DFT results

When an O atom (bonded to C, and to Mg of the surface; one of 2 alike) of intact adsorbed Mo(CO)6 on clean MgO(100) surface (surface coverage 0.71 nm⁻²) is calculated with r2SCAN on r2SCAN+rVV10 geometries (remark: a bond of the surface opens), the ground-state partial charge on O from Bader analysis is -1.23 e, the Bader charge of O with the core hole (hole charge included) is -0.75 e and the Bader electrons gained by the adsorbate upon core-hole creation (overestimates the charge transfer) is 0.14.